Compound & Case & Method & Remark & ²⁷Al isotropic hyperfine coupling constant [MHz] & ²⁷Al dipolar hyperfine coupling b (A$_∥$ = a$_{iso}$ + 2b) [MHz] \\
\hline
aluminum nitride & S substituting for N next to a vacancy on the Al sublattice (SN–VAl), charge +1, spin 3/2, about Cs symmetry, nucleus: Al with 4 N at 1.87 to 1.88 Å, 1.88 Å from the atom with the most spin, mean of 2 alike & hybrid DFT (HSE06) & the ground state is unsure; the isotropic part lacks core polarization & -9.09 & 0.45 \\